Calculations on Sr$_{Ca}$ in AlAu$_{2}$Ca (R$\bar{3}$m) (sublattice concentration 1/8) with r2SCAN yield a length of lattice vector a of 4.454 Å, a lattice parameter c of 15.35 Å, an average distance from the dopant site to its 14 nearest neighbors of 3.428 Å and a change in average atomic volume of 1.405 %.